First-principles data

When the gas-phase reaction Li(EtCp) → Li + EtCp is calculated with a collision-limit estimate on ωB97M-V//PBE0-D3(BJ) (remark: not checked against measurements), the upper-limit estimate of log10(k∞ / s⁻¹) at T = 200 °C is -21.2, the upper-limit estimate of log10(k∞ / s⁻¹) at T = 300 °C is -14.5 and the upper-limit estimate of log10(k∞ / s⁻¹) at T = 400 °C is -9.7. We ran a collision-limit estimate on ωB97M-V//PBE0-D3(BJ) on the gas-phase reaction Cu(hfac)(PMe3) → Cu(hfac) + PMe3 (hfac: hexafluoroacetylacetonato) (remark: not checked against measurements) and found that its upper-limit estimate of log10(k∞ / s⁻¹) at T = 200 °C is -2.8, its upper-limit estimate of log10(k∞ / s⁻¹) at T = 300 °C is 0.9 and its upper-limit estimate of log10(k∞ / s⁻¹) at T = 400 °C is 3.4. We ran r2SCAN meta-GGA on an In atom (bonded to 6 O; 3.84 Å from the defect) at an O vacancy holding one H (charge -1; as H on metal; the missing O was bonded to 4 In; nearest metals In at 1.7 Å, In at 1.9 Å, In at 2.2 Å, In at 3.1 Å and In at 3.7 Å) in amorphous InGaZnO_x (In/Ga/Zn molar ratio 10/1/1) (remark: such values missed their lab check, which had only other elements; a learned potential made the glass; it may ionize in a larger cell; metals trap two of the electrons, and in HSE06 such forms are almost never as stable as charge +1) and found that its quadrupole coupling constant C_Q of ¹¹⁵In is -137 MHz and its asymmetry ηQ of the quadrupole coupling tensor is 0.89. We ran r²SCAN on r²SCAN+rVV10 geometries on intact adsorbed H2O2 on pristine TiN(100) (coverage 0.86 per nm²) (remark: at best metastable, as a reacted form is lower) and found that its work function of the adsorbate-covered surface is 3.01 eV. We ran PBEsol with a finer k-mesh on r²SCAN+rVV10 geometries on a ferroelectric Pca2_1 Hf0.5Zr0.5O2(111) film sandwiched between Ru(0001) electrodes under short-circuit conditions (6 cation planes thick, ordered alloy, hcp Ru strained to fit the film, abrupt single-domain model, polarization counted from cubic fluorite, with 1/2 O removed for each outermost cation at its top interface, at the top electrode) (remark: the same calculation in r2SCAN+rVV10 missed its lab check; includes any change in the interface's bonding) and found that its n-type Schottky barrier for P away from the electrode relative to P toward it is 0.01 eV. We ran r²SCAN-D4/SMD//B3LYP-D4 with 12 explicit outer waters on the ligand substitution [Cu(H2O)6]²⁺ + C4H13N3 ⇄ [Cu(C4H13N3)(H2O)2]²⁺ + 4 H2O in aqueous medium (ligand, in any protonation state: diethylenetriamine) (remark: the same calculation in ωB97M-V/SMD missed its lab check; the method's mean absolute error on like measurements is 1.9 log units) and found that its log10 of the stability constant at 25 °C is 21.7. We ran r²SCAN + T-matrix and Boltzmann transport on the point defect Sb_In in IGZO (R3m, rhombohedral) (ordered model, charge +2, no free-carrier scattering, 1e20 defects/cm³) (remark: this method missed its lab check on dopants that give free carriers; the defect's scattering is probably a little low; the real, disordered material conducts heat much less well) and found that its mean defect-induced phonon scattering rate at 0.5 THz is 0.011 ns⁻¹, its mean defect-induced phonon scattering rate at 1 THz is 0.15 ns⁻¹, its mean defect-induced phonon scattering rate at 1.5 THz is 0.68 ns⁻¹, its mean defect-induced phonon scattering rate at 2 THz is 2.5 ns⁻¹, its mean defect-induced phonon scattering rate at 3 THz is 48 ns⁻¹ and its mean defect-induced phonon scattering rate at 4 THz is 67 ns⁻¹. When Ga2Mg (P6_3/mmc, hexagonal) (r2SCAN structure) is calculated with r2SCAN meta-GGA, the ρ₀λ product along a (constant mean free path approximation) is 15.5 ×10⁻¹⁶ Ω m², the resistivity–mean free path product for transport along c, constant-λ approximation is 22.3 ×10⁻¹⁶ Ω m² and the ρ0λ from the directionally averaged conductivity in the constant-mean-free-path approximation is 17.3 ×10⁻¹⁶ Ω m².